Simulation summary

compound  symmetry  functional  result
triclinic C19H11Cl2MnN3  P-1, No. 2  r²SCAN+rVV10  mean Bader effective charge Q_B of Mn 1.43 e; mean Bader effective charge Q_B of C 0.16 e; mean Bader effective charge Q_B of N -1.36 e; mean Bader effective charge Q_B of H 0.10 e; mean Bader effective charge Q_B of Cl -0.75 e
monoclinic MnAsO2At  P21/m, No. 11  r2SCAN meta-GGA  nearest-neighbour As–O distance 1.82 angstrom; nearest-neighbour Mn–O distance 2.19 angstrom; nearest-neighbour Mn–At distance 3.15 angstrom
monoclinic Sr3Ag2As4  C2/m, No. 12  r²SCAN+rVV10  reflectance at a wavelength of 450 nm 42 %; reflectance at a wavelength of 550 nm 41 %; reflectance at a wavelength of 633 nm 38 %; reflectance at a wavelength of 650 nm 37 %
tetragonal CrNi6Cu  P4/mmm, No. 123  r2SCAN meta-GGA  net magnetic moment μ 0.0 μ_B/atom